Computed values

Task: estimate the DFT (r2SCAN) result for Ba4ZrTi3O12 [#107].
Answer: ΔH_f -3.45 eV per atom

Task: estimate the DFT (r2SCAN) result for X2-yttrium monosilicate.
Answer: mean linear CTE at 300 K 5.5 ×10⁻⁶ K⁻¹, average linear thermal expansion coefficient between 300 and 1000 K 6.7 ×10⁻⁶ K⁻¹, mean linear CTE at 300 K (full QHA) 5.5 ×10⁻⁶ K⁻¹, mean Gruneisen coefficient γ(300 K) 0.73, isochoric temperature derivative of pressure at 300 K 1.6 MPa/K and zero-point lattice expansion ΔV/V 0.66 % of volume
Experiment gives it a linear thermal expansion coefficient of 8 10⁻⁶/K (approximate value).